Calculated properties

- diamond cubic Si (space group Fd-3m), Sb on Si's site next to interstitial Si, charge 0, spin 1/2, about Cs symmetry, nucleus: Si with 3 Si at 2.30 to 2.34 Å and 1 Sb at 2.45 Å, part of the defect, 2.45 Å from the atom with the most spin: r2SCAN on HSE06 geometries (remark: the isotropic part lacks core polarization) A$_{iso}$(²⁹Si) 4.28 MHz, anisotropic ²⁹Si hyperfine constant b (A∥ = a + 2b) -1.07 MHz